Calculated properties

HSE06 on r²SCAN geometries run on 4H-SiC (space group P6₃mc) in which Mn replaces 6.25% of the Si atoms (3.0×10²¹ cm⁻³), periodic neutral impurity centers of 3m symmetry, pseudo-cubic site with a first shell of 4 C, pristine r2SCAN lattice vectors, non-SOC calculation (remark: not checked against measurements; another form is close in energy, and other methods may prefer it) finished: magnetic moment per dopant = 3 μB, magnetic moment on Mn = 3.34 μB, magnetic moment on Mn's neighbors = -0.46 μB
LAK on r²SCAN geometries run on P-site-doped BP (F-43m) with 6.7×10²⁰ O atoms per cm³ (1.56% of that sublattice), neutral impurities periodically arranged on sites of 3m symmetry, undoped crystal's r2SCAN cell dimensions, no spin-orbit interaction (remark: not checked against measurements) finished: magnetic moment per dopant = 1 μB, magnetic moment on O = 0.04 μB, magnetic moment on O's neighbors = 0.33 μB
LAK on r²SCAN geometries run on InAlP2 (P-4m2) with O on 1.56% of the P sites (3.4×10²⁰ cm⁻³), ordered alloy, periodic array of neutral dopants, at the undoped r2SCAN lattice, no spin-orbit coupling (remark: not checked against measurements) finished: magnetic moment per dopant = 1 μB, magnetic moment on O = 0.09 μB, magnetic moment on O's neighbors = 0.27 μB
TASK on r²SCAN geometries run on P6_3mc AlN with a substitutional Ge_Al concentration of 6.7×10²⁰ cm⁻³ (1.39% of Al sites), periodic dopants in the neutral charge state, lattice vectors of the r2SCAN-relaxed undoped host, spin-orbit effects omitted (remark: not checked against measurements) finished: magnetic moment per dopant = 1 μB, magnetic moment on Ge = 0.32 μB, magnetic moment on Ge's neighbors = 0.44 μB
TASK on r²SCAN geometries run on β-Ga2O3 (C2/m) with 4.17% Ta occupancy of the Ga sublattice (N_Ta = 1.6×10²¹ cm⁻³), uncharged dopants in a regular array, each next to 6 oxygen atoms, r2SCAN lattice as before doping, mirror-only site symmetry, SOC ignored (remark: not checked against measurements; dopant states pin the Fermi level, so the carrier count is an estimate) finished: magnetic moment per dopant = 1.2 μB, magnetic moment on Ta = 0.92 μB, magnetic moment on Ta's neighbors = -0.08 μB
TASK on r²SCAN+rVV10 geometries run on 2H-MoTe2 (P63/mmc) with F on 6.25% of the Te sites (1.6×10²¹ cm⁻³), bulk layered crystal, periodic array of neutral dopants, at the undoped r2SCAN+rVV10 lattice, site symmetry 3m, no spin-orbit coupling (remark: not checked against measurements; another form is close in energy, and other methods may prefer it) finished: magnetic moment per dopant = 0.96 μB, magnetic moment on F = 0.00 μB, magnetic moment on F's neighbors = 1.05 μB
r²SCAN run on rutile GeO2 (P42/mnm) with Ta on 4.17% of the Ge sites (1.5×10²¹ cm⁻³), periodic array of neutral dopants, at the undoped r2SCAN lattice, no spin-orbit coupling (remark: not checked against measurements; dopant states pin the Fermi level, so the carrier count is an estimate) finished: magnetic moment per dopant = 0.86 μB, magnetic moment on Ta = 0.60 μB, magnetic moment on Ta's neighbors = -0.05 μB
LAK on r²SCAN geometries run on 4H-SiC (P63mc) with Cd on 2.78% of the Si sites (1.3×10²¹ cm⁻³), periodic array of neutral dopants, site beside 4 C (hexagonal), at the undoped r2SCAN lattice, site symmetry 3m, no spin-orbit coupling (remark: not checked against measurements; another form is close in energy, and other methods may prefer it) finished: magnetic moment per dopant = 2 μB, magnetic moment on Cd = 0.22 μB, magnetic moment on Cd's neighbors = 0.72 μB
LAK on r²SCAN geometries run on 4H-SiC (space group P6₃mc) in which Be replaces 6.25% of the Si atoms (3.0×10²¹ cm⁻³), ordered array of neutral impurities on hexagonal (h) sites, 4 nearest-neighbor C, pure host's r2SCAN lattice, local symmetry 3m, spin-orbit coupling neglected (remark: not checked against measurements; another form is close in energy, and other methods may prefer it; its carriers are neither clearly free nor bound) finished: magnetic moment per dopant = 0.42 μB, magnetic moment on Be = 0.03 μB, magnetic moment on Be's neighbors = 0.22 μB
LAK on r²SCAN+rVV10 geometries run on Cl-doped 2H-MoS2 (P63/mmc) with 1.56% of S sites substituted (5.8×10²⁰ cm⁻³), layered bulk, q = 0 dopants in a periodic supercell, cell fixed at the host r2SCAN+rVV10 lattice, dopant site m, spin-orbit coupling not included (remark: not checked against measurements; another form is close in energy, and other methods may prefer it) finished: magnetic moment per dopant = 1 μB, magnetic moment on Cl = 0.07 μB, magnetic moment on Cl's neighbors = 0.96 μB
LAK on r²SCAN geometries run on rhombohedral InGaZnO4 (R3m) with Ta substituting for 11.1% of the Zn (1.4×10²¹ dopants per cm³), crystal with separate Ga and Zn layers, neutral dopants in a periodic supercell, undoped r2SCAN lattice parameters, Cs site symmetry, without SOC (remark: not checked against measurements; another form is close in energy, and other methods may prefer it) finished: magnetic moment per dopant = 1.07 μB, magnetic moment on Ta = 0.72 μB, magnetic moment on Ta's neighbors = 0.02 μB
LAK on r²SCAN geometries run on P-site-doped InP (F-43m) with 6.1×10²⁰ Sn atoms per cm³ (3.12% of that sublattice), periodic dopant array, charge state q = 0, cell fixed to the undoped r2SCAN+rVV10 lattice, no SOC (remark: not checked against measurements; its carriers are neither clearly free nor bound) finished: magnetic moment per dopant = 0.94 μB, magnetic moment on Sn = 0.18 μB, magnetic moment on Sn's neighbors = 0.10 μB